{"compound": "hexagonal Mg2PCl(11-20)", "space_group": "#187", "system": "4.5 Å thick layer", "method": "MACE-MPA-0 (machine-learned potential)", "surface energy per unit area [J/m²]": 0.28}
{"compound": "hexagonal SiC(10-10)", "space_group": "#194", "system": "12.4 Å thick layer", "method": "PBE", "remark": "doubtful: it includes the strain energy of another functional's geometry", "surface energy per unit area [J/m²]": 3.01, "measured": "SiC (phase not stated): mean surface energy = 2.8 J/m² (ceramic)"}
{"compound": "hexagonal Ni2PAs(11-20)", "space_group": "#187", "system": "8.7 Å thick layer", "method": "LDA", "surface energy per unit area [J/m²]": 1.38}
{"compound": "monoclinic Al5Cu3Ru2(100)", "space_group": "#12", "system": "18.2 Å thick layer", "method": "PET-MAD-S 1.6 (machine-learned potential)", "surface energy per unit area [J/m²]": 2.30}
{"compound": "TaNb2N3", "space_group": "P-6m2", "system": "(11-20) surface, 4.4 Å film", "method": "PET-OMat-S (machine-learned potential)", "surface energy per unit area [J/m²]": 2.65}
{"compound": "cubic PbCoNb(110)", "space_group": "#216", "system": "6.3 Å thick layer", "method": "PBE", "remark": "doubtful: it includes the strain energy of another functional's geometry", "surface energy per unit area [J/m²]": 1.67}
{"compound": "wurtzite AlN(10-10)", "system": "8.1 Å thick layer", "method": "PBEsol+D3(BJ)", "remark": "doubtful: it includes the strain energy of another functional's geometry", "surface energy per unit area [J/m²]": 2.70}
{"compound": "Mo4GaSe8", "space_group": "F-43m", "system": "(001) surface, 10.1 Å film", "method": "SevenNet-l3i5 (machine-learned potential)", "surface energy per unit area [J/m²]": 0.25}